Computed values

Q: What does DFT-PBEsol give for neutral v_{Sb} (site 1 of 2) in monoclinic Al8PAs5Sb2 (space group Cm) (48-atom simulation cell, with respect to the elemental phases)?
A: The defect formation enthalpy ΔH_f is 2.45 eV.

Q: What does hybrid DFT (HSE06) give for neutral v_{La} in tetragonal La2Sc2Bi2P (space group I4/mmm) (35-atom simulation cell, with respect to the elemental phases) (remark: doubtful: it includes the strain energy of another functional's geometry)?
A: The defect formation enthalpy ΔH_f is 2.02 eV.

Task: estimate the DFT-PBEsol result for neutral N_{i} in monoclinic WGeAs (space group C2/m) (36-atom simulation cell, with respect to the elemental phases).
Answer: defect formation enthalpy ΔH_f 1.33 eV

Q: What does DFT-PBEsol give for neutral v_{Mg} (next to 3 S and 1 Se) in monoclinic MgCdSSe (space group Cm) (36-atom simulation cell, with respect to the elemental phases) (remark: doubtful)?
A: The defect formation enthalpy ΔH_f is 5.63 eV.

Q: What does TM give for a neutral O vacancy (site 2 of 6) in Sc3ZrO6 (space group P21/m) (40-atom cell, from the pure elements) (remark: doubtful: it includes the strain energy of another functional's geometry)?
A: The defect formation enthalpy ΔH_f is 6.75 eV.

Task: estimate the DFT (r2SCAN) result for neutral v_{Nb} in rhombohedral NbW7 (space group R-3m) (in the niobium-rich limit, using a cell of 32 atoms).
Answer: defect formation enthalpy ΔH_f 4.15 eV

Q: What does DFT-PBEsol give for neutral Pt_{S} (site 2 of 8) in trigonal PtTiNb2S8 (space group P3m1) (36-atom simulation cell, with respect to the elemental phases) (remark: doubtful: it includes the strain energy of another functional's geometry)?
A: The defect formation enthalpy ΔH_f is 2.49 eV.

Task: estimate the DFT-PBEsol result for neutral v_{F} in cubic Li4HF3 (space group Pm-3m) (32-atom simulation cell, with respect to the elemental phases).
Answer: defect formation enthalpy ΔH_f 6.87 eV

Task: estimate the DFT (r2SCAN) result for a neutral N vacancy (site 4 of 4) in Sc7AlN8 (space group Pmmm) (32-atom cell, from the pure elements).
Answer: defect formation enthalpy ΔH_f 3.79 eV

Q: What does vdW-DF-C09 give for neutral v_{Cs} (site 1 of 3) in tetragonal Cs3RbTe2 (space group P-4m2) (24-atom simulation cell, with respect to the elemental phases) (remark: doubtful: it includes the strain energy of another functional's geometry)?
A: The defect formation enthalpy ΔH_f is 3.05 eV.

Q: What does DFT-PBEsol give for a neutral Li interstitial in CsRbTeF6 (space group P3) (27-atom cell, from the pure elements)?
A: The defect formation enthalpy ΔH_f is -1.13 eV.

Q: What does DFT-PBEsol give for neutral Au_{Cr} in tetragonal CrAu2 (space group I4/mmm) (in the gold-rich limit, using a cell of 24 atoms)?
A: The defect formation enthalpy ΔH_f is 0.26 eV.

Task: estimate the r2SCAN+rVV10 result for neutral Si_{i} in monoclinic Zn2Si3O8 (space group C2/m) (39-atom simulation cell, with respect to the elemental phases).
Answer: defect formation enthalpy ΔH_f 2.17 eV

Q: What does PET-OMat-S (machine-learned potential) give for a neutral Si vacancy (next to 4 Co, 1 Pd and 4 Pt) in Co2PtPdSi2 (space group P4mm) (24-atom cell, from the pure elements)?
A: The defect formation enthalpy ΔH_f is 3.08 eV.

Q: What does DFT (r2SCAN) give for neutral v_{Co} (10-fold site) in monoclinic Y4Co4Ga (space group C2/m) (27-atom simulation cell, with respect to the elemental phases)?
A: The defect formation enthalpy ΔH_f is 0.49 eV.

Q: What does DFT (r2SCAN) give for neutral v_{Pd} in cubic TlPdF3 (space group Pm-3m) (40-atom simulation cell, with respect to the elemental phases)?
A: The defect formation enthalpy ΔH_f is -0.67 eV.

Task: estimate the r2SCAN+D3(BJ)-ATM result for a neutral N vacancy (site 4 of 5) in Ta2NbV2N5 (space group P3m1) (40-atom cell, from the pure elements).
Answer: defect formation enthalpy ΔH_f 4.65 eV

Task: estimate the DFT (r2SCAN) result for neutral v_{O} (site 1 of 4) in monoclinic TiRu3O8 (space group P2/m) (48-atom simulation cell, with respect to the elemental phases).
Answer: defect formation enthalpy ΔH_f 3.51 eV

Task: estimate the MACE-MPA-0 (machine-learned potential) result for neutral v_{N} (site 1 of 7) in orthorhombic Sc4In2AlN7 (space group Imm2) (28-atom simulation cell, with respect to the elemental phases).
Answer: defect formation enthalpy ΔH_f 2.57 eV

Task: estimate the DFT-PBEsol result for neutral Si_{Al} in monoclinic Al2Si2O7 (space group P2_1/c) (44-atom simulation cell, with respect to the elemental phases).
Answer: defect formation enthalpy ΔH_f 4.23 eV

Q: What does DFT (r2SCAN) give for a neutral Al-on-In antisite (site 2 of 2) in In2Al3BAs6 (space group Cm) (36-atom cell, from the pure elements)?
A: The defect formation enthalpy ΔH_f is -0.64 eV.

Q: What does SevenNet-0 (machine-learned potential) give for neutral Nb_{Ti} in tetragonal Ti2NbGe2 (space group P4/mbm) (40-atom simulation cell, with respect to the elemental phases)?
A: The defect formation enthalpy ΔH_f is 0.36 eV.

Task: estimate the SOGGA result for neutral Ni_{Cu} in hexagonal Ni7Cu2 (space group P-62m) (in the copper-rich limit, using a cell of 27 atoms) (remark: doubtful: it includes the strain energy of another functional's geometry).
Answer: defect formation enthalpy ΔH_f -0.14 eV

Task: estimate the MACE-MPA-0 (machine-learned potential) result for a neutral O interstitial in Ca2Ag (space group I4/mcm) (24-atom cell, Ag-rich).
Answer: defect formation enthalpy ΔH_f -5.24 eV

Task: estimate the SCAN+rVV10 result for neutral Na_{Ir} in cubic NaBaIrH6 (space group F-43m) (72-atom simulation cell, with respect to the elemental phases) (remark: doubtful: it includes the strain energy of another functional's geometry).
Answer: defect formation enthalpy ΔH_f 8.27 eV

Q: What does DFT (LDA) give for neutral Cd_{Te} (next to 4 Cd) in trigonal Mg3Cd3Se4Te2 (space group P3m1) (48-atom simulation cell, with respect to the elemental phases) (remark: doubtful: it includes the strain energy of another functional's geometry)?
A: The defect formation enthalpy ΔH_f is 2.84 eV.

Task: estimate the PET-OMat-S+D3(BJ) (machine-learned potential) result for neutral v_{Mg} in orthorhombic SrCaMgPSb (space group Cmc2_1) (30-atom simulation cell, with respect to the elemental phases).
Answer: defect formation enthalpy ΔH_f 2.45 eV

Task: estimate the mBEEF result for neutral v_{Ra} in hexagonal RaThN2 (space group P6_3/mmc) (32-atom simulation cell, with respect to the elemental phases) (remark: doubtful: it includes the strain energy of another functional's geometry).
Answer: defect formation enthalpy ΔH_f 2.89 eV

Q: What does DFT-PBEsol give for a neutral N interstitial in Y4CNO2 (space group I4/mmm) (32-atom cell, from the pure elements)?
A: The defect formation enthalpy ΔH_f is -0.05 eV.

Task: estimate the DFT-PBEsol result for neutral v_{Al} (4-fold site) in tetragonal ZnAl5S8 (space group I-4m2) (28-atom simulation cell, with respect to the elemental phases).
Answer: defect formation enthalpy ΔH_f 0.59 eV

Q: What does DFT (r2SCAN) give for a neutral Ge-on-Sn antisite (site 4 of 5) in Sn5Ge2Si5 (space group P3m1) (36-atom cell, from the pure elements)?
A: The defect formation enthalpy ΔH_f is -0.13 eV.

Task: estimate the DFT-PBEsol result for neutral v_{O} (next to 1 Cr, 1 Mn and 1 Te) in orthorhombic MnCr2TeO8 (space group Cmmm) (24-atom simulation cell, with respect to the elemental phases) (remark: not the ground state).
Answer: defect formation enthalpy ΔH_f 2.56 eV